carborundum [P6$_3$mc], Si_i at the 90° Si-core Shockley partial in the basal plane, 4H polytype, Burgers vector 1/3⟨1-100⟩, line along ⟨11-20⟩, glide plane (0001), core structure: glide set, with the single-period reconstruction, one defect per 12.3 Å of line; DFT (r2SCAN); distance of its best site from the core's centre (charge 0): 0.6 Å; excess Voronoi volume of its best site in the clean core (charge 0): 9.0 %
aluminium nitride [P6$_3$mc], vacant N site at the perfect screw dislocation of basal type, Burgers vector 1/3⟨11-20⟩, line along ⟨11-20⟩, core structure: shuffle set, in the middle of a six-membered ring, one defect per 12.4 Å of line; DFT (r2SCAN); distance of its best site from the core's centre (charge +1): 1.6 Å; excess Voronoi volume of its best site in the clean core (charge +1): 3.4 %